According to r2SCAN+U, a neutral Mn vacancy in rock-salt MnO (Fm-3m) (Mn-rich) has a net moment change of 3 μB.
At the r2SCAN with HSE06 band edges level, a lithium dopant on a cadmium site in CdCu2Se4Si (Pmn2_1) shows an acceptor ionization energy (0/-) of 0.07 eV and a (0/-) CTL below the CBM of 1.50 eV.
According to r2SCAN+rVV10 with HSE06 band edges, Co on In's site in zinc-blende InP (F-43m) (remark: further charges may be stable) has a (2+/0) CTL above the VBM of 0.03 eV, a (2+/0) CTL below the CBM of 1.38 eV, an acceptor ionization energy (0/-) of 0.19 eV and a (0/-) CTL below the CBM of 1.22 eV. Measurements on InP (F-43m) find a defect level above the valence band of 0.32 eV (for Co, deep acceptor) and a defect level above the valence band of 0.24 eV (for Co, single acceptor (0/-)).
At the r2SCAN with HSE06 band edges level, a scandium-site vacancy in orthorhombic perovskite O3ScY (remark: further charges may be stable) shows a (+/2-) CTL above the VBM of 1.22 eV, a (+/2-) CTL below the CBM of 5.11 eV, a (2-/3-) CTL above the VBM of 1.39 eV and a (2-/3-) CTL below the CBM of 4.94 eV.